DFT results

According to HSE06 hybrid DFT, a Si dangling bond (backed by three Si, a centre of the Pb family) with added Cl near the interface of SiO2 on Si(110) (0.8 Å into the Si from interface 2) (remark: one site in one model; shallow levels aren't counted; a lower structure may be missing) has a stable charge across the gap of Si of 0.00 e.